When V_O defect in the interface region of a-SiO2 on a-InGaZnO4, interface model 2 (layer: amorphous InGaZnO4, distance from interface 2: 1.3 Å, bonded atoms: 2 In + 1 Zn) is calculated with r2SCAN meta-GGA (remark: one site in one model; shallow levels aren't counted; a lower structure may be missing), the stable charge across the gap of amorphous InGaZnO4 is 2 e. We ran r2SCAN meta-GGA on oxygen vacancy (V_O) close to the interface between amorphous Al2O3 and amorphous InGaZnO4 (5.1 Å from interface 1 in a-Al2O3, coordinated by 4 Al) (remark: one site in one model; shallow levels aren't counted; a nearby site is lower; a lower state of another sort isn't counted; a lower structure may be missing) and found that its stable charge across the gap of amorphous InGaZnO4 is 2 e.